First-principles data

According to r2SCAN on HSE06 geometries, the Zn–Li complex (Zn(Ga)–Li(Ga)) in beta-Ga2O3 (charge 0, spin 1/2, on the Ga site with 4 O at a mean 1.84 Å and the Ga site with 4 O at a mean 1.84 Å, about C1 symmetry, nucleus: Ga with 6 O at 1.96 to 2.09 Å, 3.28 Å from the atom with the most spin) (remark: the isotropic part lacks core polarization; in a test radical the isotropic part was over 25% off the all-electron value) has an isotropic ⁶⁹Ga hyperfine coupling a of -33.8 MHz and an axial ⁶⁹Ga hyperfine coupling b (A∥ = a + 2b) of -0.30 MHz.